Computed values

Sc2Ru3Si(0001) surface [P63/mmc, no. 194]
functional: r²SCAN
work function Φ: 3.2 eV

Na2Ca2N(01-13) surface [P-3m1, no. 164]
functional: r²SCAN+rVV10
work function Φ: 2.7 eV

FeB-type zirconium monogermanide(210) surface
functional: r²SCAN
work function Φ: 4.1 eV

NbZn2 [P63/mmc], (11-20) surface
functional: r²SCAN
work function Φ: 4.5 eV

MnBeB3(11-1) surface [P21/m, no. 11], no spin
functional: r²SCAN
work function Φ: 5.2 eV

SrNi2P2(001) surface [I4/mmm, no. 139], no spin
functional: r²SCAN
work function Φ: 1.5 eV

BaAu2 [P6/mmm], (11-22) surface
functional: r²SCAN+rVV10
work function Φ: 2.7 eV

LuYCo4(01-12) surface [P-3m1, no. 164]
functional: r²SCAN
work function Φ: 3.0 eV

Hf2AlSi2(112) surface [Immm, no. 71]
functional: r²SCAN
work function Φ: 4.3 eV

LaOs2B2(111) surface [Fddd, no. 70]
functional: r²SCAN
work function Φ: 3.0 eV

FeCr2Te4 [C2/m], (100) surface
functional: r²SCAN
work function Φ: 5.3 eV

Sr2RhCd(20-1) surface [P21/m, no. 11]
functional: r²SCAN
work function Φ: 2.7 eV

HfTiN2 [Fd-3m], (100) surface
functional: r²SCAN
work function Φ: 2.4 eV

MnNiSn [Cmcm], (011) surface
functional: r²SCAN
work function Φ: 4.3 eV

Zr5Zn4(219) surface [I4/mmm, no. 139]
functional: r²SCAN
work function Φ: 3.8 eV

Tc3Ge(21-30) surface [P63/mmc, no. 194]
functional: r²SCAN
work function Φ: 4.4 eV